Computed values

BaAu2SnSe3S (P1, triclinic)
functional: PET-OMat-S (machine-learned potential)
energy of mixing from BaAu2SnS4 and BaAu2SnSe4 in the I222 structure: 2.996 meV/atom